When an yttrium substitutional on hafnium paired with a hydrogen interstitial in monoclinic HfO2 [P21/c] (charge +1, spin 1/2, about C1 symmetry, nucleus: Y with 7 O at 2.16 to 2.39 Å, part of the defect, 2.39 Å from the atom with the most spin) is calculated with r2SCAN on HSE06 geometries, the spin density integrated over the atom's Voronoi cell is -0.004 electrons.
When O on C's site next to Ti on Si's site in 4H-SiC [P63mc] (4H polytype, charge +1, spin 1/2, on the hexagonal site of C and the quasi-cubic site of Si, about Cs symmetry, nucleus: Si with 4 C at 1.86 to 1.91 Å, 3.24 Å from the atom with the most spin) is calculated with DD-PBE0 on HSE06 geometries, the spin density integrated over the atom's Voronoi cell is 0.013 electrons.